DFT results

According to r²SCAN+rVV10, the (110) surface of polar orthorhombic (Pmn21) HfO2 (with water at a chemical potential of -1.5 eV from a free molecule's energy at 0 K, lowest termination found) (remark: not checked against measurements) has a water coverage of 4.3 H2O per nm².
According to r²SCAN+rVV10, the (100) face of ZrO2 in the monoclinic P21/c phase (with water at a chemical potential of -1.0 eV from a free molecule's energy at 0 K, lowest termination found) (remark: not checked against measurements) has a water coverage of 7.2 H2O per nm².
According to r²SCAN+rVV10, the (001) surface of non-polar orthorhombic (Pbcn) Hf0.5Zr0.5O2 (with water at a chemical potential of -1.0 eV from a free molecule's energy at 0 K, lowest termination found) (remark: not checked against measurements) has a water coverage of 7.1 H2O per nm².